Computed values

* Ni solute atom at the [1-10]-axis Σ3 symmetric tilt CSL boundary on the (111) plane of bcc W, one solute atom per 0.70 nm²: RPBE (remark: the same calculation in r2SCAN missed its lab check) segregation energy at the most stable site, relative to a substitutional site in bulk W (negative = favorable segregation) -1.70 eV